Simulation summary

At the DFT (PBEsol) level, MgHfN2 (R-3m, rhombohedral) shows a lowest optical phonon at the zone centre (negative if imaginary) of 160.9 cm⁻¹. At the DFT (PBEsol) level, Rb4HCl2Br (P2/m, monoclinic) ([100] axis strained uniaxially by +0.5%) shows a lowest optical phonon at the zone centre (negative if imaginary) of 35.96 cm⁻¹. According to r2SCAN meta-GGA, CoB (Cmcm) (+3.38% shear strain between [010] and [100]) has a lowest optical phonon at the zone centre (negative if imaginary) of 192.8 cm⁻¹. At the PET-OMAD-S (machine-learned potential) level, Ga4AlAs3N2 (C2, monoclinic) shows a lowest optical phonon at the zone centre (negative if imaginary) of 103.1 cm⁻¹. At the MACE-MPA-0 (machine-learned potential) level, Zn2Sc6O (Fm-3m, cubic) shows a lowest optical phonon at the zone centre (negative if imaginary) of -90.71 cm⁻¹. According to PET-MAD-S 1.6 (machine-learned potential), Hf2ZrGa3Al6 (Fmmm) has a lowest optical phonon at the zone centre (negative if imaginary) of 69.39 cm⁻¹. At the r2SCAN meta-GGA level, Bi2S2Te (I4/mmm, tetragonal) shows a lowest optical phonon at the zone centre (negative if imaginary) of -64.14 cm⁻¹. According to r2SCAN meta-GGA, Ca2SSe (P4/mmm, tetragonal) has a lowest optical phonon at the zone centre (negative if imaginary) of 102.7 cm⁻¹, a mean electronic relative permittivity of 4.832, a mean lattice thermal conductivity at 300 K of 13.01 W/(m K), a lattice thermal conductivity across the c axis at 300 K of 13.70 W/(m K), a lattice thermal conductivity along the c axis at 300 K of 11.61 W/(m K) and a mean lattice thermal conductivity at 300 K with a single isotope of each element of 13.74 W/(m K). According to optB88-vdW, NbN (Pm-3m) (on the lattice of NbO) has a lowest optical phonon at the zone centre (negative if imaginary) of 172.0 cm⁻¹. When unstrained ZnS (F-43m) is measured, the thermal conductivity is 27 W/(m K) (m-ZnS grade). When unstrained ZnS (phase not stated) is measured, the thermal conductivity is 0.27 W/(cm K) (300 K, pulse method). When unstrained ZnS (wurtzite, P63mc) is measured, the thermal conductivity is 27 W/(m K) (in the basal plane). At the DFT (PBEsol) level, hexagonal ZnS ([11-20] axis strained uniaxially by -0.8%) shows a lowest optical phonon at the zone centre (negative if imaginary) of 69.17 cm⁻¹, a mean lattice thermal conductivity at 300 K of 40.87 W/(m K), a lattice thermal conductivity across the c axis at 300 K of 40.70 W/(m K), a lattice thermal conductivity along the c axis at 300 K of 41.20 W/(m K) and a mean lattice thermal conductivity at 300 K with a single isotope of each element of 46.62 W/(m K). At the HSE06 hybrid DFT level, SrMg4Sc (F-43m) (+0.8% uniaxial strain along [110]) shows a lowest optical phonon at the zone centre (negative if imaginary) of 115.1 cm⁻¹. At the r2SCAN meta-GGA level, ZrV2C2 (R-3m, rhombohedral) shows a lowest optical phonon at the zone centre (negative if imaginary) of 138.2 cm⁻¹. At the r2SCAN meta-GGA level, La2YFe3Si6 (C2/m) shows a lowest optical phonon at the zone centre (negative if imaginary) of 103.3 cm⁻¹. According to r2SCAN meta-GGA, Ni3As2O8 (P-1, triclinic) has a lowest optical phonon at the zone centre (negative if imaginary) of 110.5 cm⁻¹. According to HSE06 hybrid DFT, TiCu2Al (Fm-3m) (+1.6% biaxial strain in the (001) plane) has a lowest optical phonon at the zone centre (negative if imaginary) of 143.4 cm⁻¹. At the PET-OMAD-S (machine-learned potential) level, Pb2Sn2S3Se (R-3m, rhombohedral) shows a lowest optical phonon at the zone centre (negative if imaginary) of 37.38 cm⁻¹. According to DFT (PBEsol), Ag2AuSn2 (P3m1, trigonal) has a lowest optical phonon at the zone centre (negative if imaginary) of 34.83 cm⁻¹. At the MACE-MPA-0 (machine-learned potential) level, K2Mg2Si2O7 (P-31m) shows a lowest optical phonon at the zone centre (negative if imaginary) of 138.7 cm⁻¹. At the HSE06 hybrid DFT level, Cs2NaZnF6 (Fm-3m, cubic) (under 8 GPa) shows a lowest optical phonon at the zone centre (negative if imaginary) of -306.3 cm⁻¹. According to PET-MAD-S 1.6 (machine-learned potential), Cd2ZnSSe2 (P3m1) has a lowest optical phonon at the zone centre (negative if imaginary) of 24.08 cm⁻¹. According to DFT (PBEsol), BeZnSe2 (P-4m2, tetragonal) has a lowest optical phonon at the zone centre (negative if imaginary) of 97.74 cm⁻¹, a mean electronic relative permittivity of 6.701, a long-wavelength refractive index (mean over directions) of 2.589 and a birefringence (extraordinary less ordinary index) of 0.020. In experiments on unstrained CuAlO2 (delafossite, R-3m), the thermal conductivity is 3.5 W/(m K) (298 K, bulk material) and the thermal conductivity is 3.5 W/(m K) (298 K). According to DFT (PBEsol), 2H-CuAlO2 (P63/mmc) (-1% biaxial strain in the (11-20) plane) has a lowest optical phonon at the zone centre (negative if imaginary) of 65.56 cm⁻¹, a mean lattice thermal conductivity at 300 K of 63.54 W/(m K), a lattice thermal conductivity across the c axis at 300 K of 56.98 W/(m K), a lattice thermal conductivity along the c axis at 300 K of 76.67 W/(m K) and a mean lattice thermal conductivity at 300 K with a single isotope of each element of 64.47 W/(m K). At the HISS level, KLiCu2Br4 (I222, orthorhombic) ([010] axis strained uniaxially by +0.5%) shows a lowest optical phonon at the zone centre (negative if imaginary) of 30.99 cm⁻¹. At the r2SCAN meta-GGA level, Sc3LiAl2 (P4/mmm, tetragonal) shows a lowest optical phonon at the zone centre (negative if imaginary) of 110.4 cm⁻¹.